DFT results

At the PBEsol level, non-crystalline Mo35Al65 (melt-quenched) (remark: a learned potential made the glass) shows a shortest Mo–Mo distance of 2.43 Å, a minimum Mo–Al interatomic distance of 2.50 Å and a shortest Al–Al distance of 2.40 Å.